First-principles data

At the DFT (LDA) level, a P2Te3(010) slab (Pnma, no. 62) (3.8 Å film) (remark: doubtful: it includes the strain energy of another functional's geometry) shows a surface energy of 0.2 J/m2. According to DFT-PBE, an ordered Hf0.5Zr0.5O2(100) slab (Pmmn, no. 59) (3.6 Å film) (remark: doubtful: it includes the strain energy of another functional's geometry) has a surface energy of 0.9 J/m2.